hexagonal GaN, defect pair of phosphorus incorporated on the nitrogen sublattice and carbon incorporated on the gallium sublattice by r2SCAN (remark: C_Ga–P_N(+1) can rearrange into a lower defect; C_Ga–P_N can rearrange into a lower defect) → energy of the lowest-lying structure found with net charge +1 and pair distance 3.23 Å, referenced to the closest pair 2.24 eV, energy of the lowest-lying structure found with net charge +1 and pair distance 3.73 Å, referenced to the closest pair 1.83 eV, energy of the lowest-lying structure found with net charge +1 and pair distance 3.74 Å, referenced to the closest pair 1.69 eV, energy of the lowest-lying structure found with net charge +1 and pair distance 4.54 Å, referenced to the closest pair 1.41 eV
baddeleyite-type HfO$_2$, defect pair of scandium incorporated on the hafnium sublattice and nitrogen incorporated on the oxygen sublattice by r2SCAN → energy of the lowest-lying structure found with net charge -2 and pair distance 3.84 Å, referenced to the closest pair -0.20 eV, energy of the lowest-lying structure found with net charge -2 and pair distance 4.02 Å, referenced to the closest pair -0.18 eV, energy of the lowest-lying structure found with net charge -2 and pair distance 4.24 Å, referenced to the closest pair -0.20 eV, energy of the lowest-lying structure found with net charge -2 and pair distance 4.36 Å, referenced to the closest pair -0.22 eV, energy of the lowest-lying structure found with net charge -2 and pair distance 4.45 Å, referenced to the closest pair -0.20 eV, energy of the lowest-lying structure found with net charge -2 and pair distance 4.49 Å, referenced to the closest pair -0.16 eV
c-Si, defect pair of a substitutional antimony impurity and a substitutional platinum impurity by r2SCAN → energy of the lowest-lying structure found with net charge -1 and pair distance 3.85 Å, referenced to the closest pair 0.01 eV, energy of the lowest-lying structure found with net charge -1 and pair distance 4.52 Å, referenced to the closest pair 0.22 eV, energy of the lowest-lying structure found with net charge -1 and pair distance 5.45 Å, referenced to the closest pair 0.30 eV
4H-SiC (P63mc), S on C's site next to Sc on Si's site by r2SCAN → energy of the lowest-lying structure found with net charge +1 and pair distance 3.15 Å, referenced to the closest pair 0.35 eV, energy of the lowest-lying structure found with net charge +1 and pair distance 3.61 Å, referenced to the closest pair 0.74 eV, energy of the lowest-lying structure found with net charge +1 and pair distance 4.4 Å, referenced to the closest pair 0.90 eV